Computed values

At the DFT-r2SCAN level, orthorhombic ordered BaMgSi0.5Ge0.5 (space group Pmc21) shows an enthalpy of formation of -0.51 eV per atom.
At the DFT-r2SCAN level, tetragonal intermetallic BaSc4Ga5 (space group P4/mmm) shows an enthalpy of formation of -0.57 eV per atom.